DFT results

compound	symmetry	functional	remark	mixing enthalpy with respect to Imma Ca3SiO and Imma Ba3SiO [meV/atom]
Ba1 Ca5 O2 Si2	Imm2, no. 44	PBEsol+D3(BJ)	doubtful: it includes the strain energy of another functional's geometry	65.03
Ba5CaSi2O2	Imm2	PET-OMAD-S (machine-learned potential)	doubtful: the cell and its end members may not have kept one structure	34.37